At the HSE06 level, a complex of a vacant Al site and C at the Al position in α-Al₂O₃ (charge +2, spin 2, about C1 symmetry, nucleus: O with 4 Al at 1.87 to 1.99 Å, 9.97 Å from the atom with the most spin) (remark: the ground state is unsure) shows an atomic p spin population ρp (PAW sphere) of 0.117 electrons.
According to HSE06, Zr on Al's site next to interstitial N in wurtzite AlN [P63mc] (charge +1, spin 1/2, about C1 symmetry, nucleus: N with 4 Al at 1.86 to 1.91 Å, 2.79 Å from the atom with the most spin) has an atomic p spin population ρp (PAW sphere) of 0.021 electrons.